First-principles data

With DFT (PBE), we obtain for Cr4Be3 in P6/mmm a net magnetic moment μ of 0.0 μ_B/atom.

With DFT (PBE), we obtain for Dy2Se3 (dysprosium sesquiselenide) in Pnma (remark: 4f moments left out) a net magnetic moment μ of 0.0 μ_B/atom.